MS-PBEl predicts that Sc3IrGa2AlGe2 (space group Amm2) has an average DOS within approximately ±0.2 eV of the Fermi level of 0.290 states/eV per atom.
DFT (LDA) gives TaGa2Al3 (space group P-4m2) an average DOS within approximately ±0.2 eV of the Fermi level of 0.448 states/eV per atom.
DFT (r2SCAN) predicts that ZnAu2Ag3 (space group No. 123) (on the lattice of Mg3Au2Zn) has an average DOS within approximately ±0.2 eV of the Fermi level of 0.258 states/eV per atom, an unscreened plasma energy averaged over polarisation directions of 7.995 eV, a free-carrier plasma energy in the ab plane of 8.060 eV, a ħω_p,c of 7.864 eV, a direction-averaged resistivity scaling figure of merit (ρ0λ) of 9.759 10⁻¹⁶ Ω m² and a bulk resistivity × MFP, basal plane of 9.542 10⁻¹⁶ Ω m².
optPBE-vdW gives RhBa3O6 (space group No. 12) (remark: not the ground state) an average DOS within approximately ±0.2 eV of the Fermi level of 0.292 states/eV per atom, a degree of spin polarisation around EF of 12.23 % and a largest atomic spin magnetic moment of 1.427 μB.
r²SCAN+SOC predicts that Ag3Zn4 (space group No. 139) has an average DOS within approximately ±0.2 eV of the Fermi level of 0.248 states/eV per atom.
DFT (r2SCAN) gives Al3CuAgPt (space group No. 25) an average DOS within approximately ±0.2 eV of the Fermi level of 0.370 states/eV per atom, an unscreened plasma energy averaged over polarisation directions of 7.052 eV and a direction-averaged resistivity scaling figure of merit (ρ0λ) of 9.669 10⁻¹⁶ Ω m².
optB88-vdW gives Zr2Cu2Ag2InAl (space group P-4m2) an average DOS within approximately ±0.2 eV of the Fermi level of 0.364 states/eV per atom.
DFT (LDA) predicts that BeMgAsH (space group No. 156) (on the lattice of MgBePH) has an average DOS within approximately ±0.2 eV of the Fermi level of 0.081 states/eV per atom.
vdW-DF-C09 predicts that AlCa3O (space group No. 221) has an average DOS within approximately ±0.2 eV of the Fermi level of 0.727 states/eV per atom.
DFT (r2SCAN) predicts that FeCoB2 (space group No. 38) has an average DOS within approximately ±0.2 eV of the Fermi level of 0.537 states/eV per atom, an average Fermi velocity of 2.343 10⁵ m/s, a degree of spin polarisation around EF of -34.23 % and a largest atomic spin magnetic moment of 1.523 μB.
DFT-PBEsol predicts that W3Al4 (space group I4/mmm) has an average DOS within approximately ±0.2 eV of the Fermi level of 0.663 states/eV per atom, a Hill-averaged shear modulus GH of 81.18 GPa, an isotropic Young's modulus in the Voigt–Reuss–Hill (VRH) scheme of 211.1 GPa, a second-order elastic constant C11 of 224.2 GPa, a second-order elastic constant C12 of 169.0 GPa and a second-order elastic constant C13 of 130.3 GPa.
rev-vdW-DF2 predicts that B4P2NSb (space group No. 115) has an average DOS within approximately ±0.2 eV of the Fermi level of 0.081 states/eV per atom.
DFT-PBEsol gives TiRuGe (space group P-62m) an average DOS within approximately ±0.2 eV of the Fermi level of 0.641 states/eV per atom, a Hill-averaged shear modulus GH of 83.45 GPa, an isotropic Young's modulus in the Voigt–Reuss–Hill (VRH) scheme of 220.2 GPa, a second-order elastic constant C11 of 331.8 GPa, a second-order elastic constant C12 of 150.3 GPa and a second-order elastic constant C13 of 157.4 GPa.
HSE06+D3(BJ) predicts that Zr3S4Te2 (space group No. 156) has an average DOS within approximately ±0.2 eV of the Fermi level of 0.159 states/eV per atom, a Hill-averaged shear modulus GH of 28.71 GPa, an isotropic Young's modulus in the Voigt–Reuss–Hill (VRH) scheme of 69.87 GPa, a second-order elastic constant C11 of 116.2 GPa, a second-order elastic constant C12 of 22.87 GPa and a second-order elastic constant C13 of 13.83 GPa.
DFT (r2SCAN) predicts that ScAg2Ga2 (space group I4/mmm) (on the lattice of YAg2Ga2) has an average DOS within approximately ±0.2 eV of the Fermi level of 0.520 states/eV per atom.
Experimentally, unstrained AlFe3 (ordered bcc, Fm-3m) has an ordered moment of 2.14 μB (for Fe, Fe site with eight Fe neighbours). SCAN predicts that D03-ordered AlFe3 (+2% biaxial strain in the (001) plane, other dimensions held) has an average DOS within approximately ±0.2 eV of the Fermi level of 0.802 states/eV per atom, an average Fermi velocity of 3.350 10⁵ m/s, a degree of spin polarisation around EF of -57.36 %, a largest atomic spin magnetic moment of 2.639 μB, a strain energy per atom of 7.949 meV atom⁻¹ and an average in-plane stress (tensile positive) of 4.964 GPa.
MS1 predicts that Mg4CaGe3 (space group No. 123) has an average DOS within approximately ±0.2 eV of the Fermi level of 0.180 states/eV per atom.
DFT (LDA) gives fluorite-type In2Pt (+2.4% biaxial strain in the (111) plane, other dimensions held) an average DOS within approximately ±0.2 eV of the Fermi level of 0.388 states/eV per atom, an average Fermi velocity of 11.10 10⁵ m/s, a strain energy per atom of 18.53 meV atom⁻¹ and an average in-plane stress (tensile positive) of 5.512 GPa.
WC predicts that ordered TiSi0.5Ge1.5 (space group No. 5) has an average DOS within approximately ±0.2 eV of the Fermi level of 0.367 states/eV per atom.
DFT (LDA) predicts that Ra2Cu4AsP3 (space group Amm2) has an average DOS within approximately ±0.2 eV of the Fermi level of 0.499 states/eV per atom.
WC gives Mn2Co3Al (space group Cmmm) (+1.5% biaxial strain in the (100) plane) an average DOS within approximately ±0.2 eV of the Fermi level of 0.487 states/eV per atom, a degree of spin polarisation around EF of 78.42 % and a largest atomic spin magnetic moment of 2.811 μB.
r²SCAN+rVV10 predicts that Sn3PdSr (space group No. 107) has an average DOS within approximately ±0.2 eV of the Fermi level of 0.313 states/eV per atom.
DFT-PBEsol gives Cu2V (space group No. 71) an average DOS within approximately ±0.2 eV of the Fermi level of 0.679 states/eV per atom, an average Fermi velocity of 2.599 10⁵ m/s, a Hill-averaged shear modulus GH of 53.00 GPa, an isotropic Young's modulus in the Voigt–Reuss–Hill (VRH) scheme of 145.2 GPa, an unscreened plasma energy averaged over polarisation directions of 3.950 eV and a direction-averaged resistivity scaling figure of merit (ρ0λ) of 13.70 10⁻¹⁶ Ω m².
PBEsol+SOC gives CuCoHf2 (space group No. 225) an average DOS within approximately ±0.2 eV of the Fermi level of 0.834 states/eV per atom.